Crystal, Space group, Case, Theory, Remark, Defect formation energy [eV]
Ti4Ir3, P-1, "neutral Ir vacancy (site 2 of 3), 28-atom cell, Ti-rich", HSE06 hybrid DFT, doubtful: it includes the strain energy of another functional's geometry, 0.3